Simulation summary

r2SCAN run on B_Si + H near the HfO2/SiO2/Si0.75Ge0.25(001) interface, Si0.75Ge0.25 pseudomorphically strained to Si, 7.3 Å into the Si0.75Ge0.25 from interface 1, the upper (001) face of Si0.75Ge0.25 against SiO2 (remark: one site in one model; not checked against measurements) finished: E_bind(H) referenced to H interstitial 6.6 Å deep in Si0.75Ge0.25, EF at valence-band maximum of Si0.75Ge0.25, positive for binding = 0.85 eV, dissociation energy to interstitial H 6.6 Å inside the Si0.75Ge0.25, Fermi level at the middle of the Si0.75Ge0.25 band gap = 0.85 eV, H trapping energy relative to the H interstitial 6.6 Å into Si0.75Ge0.25 (positive = bound), EF = EC of Si0.75Ge0.25 = 0.30 eV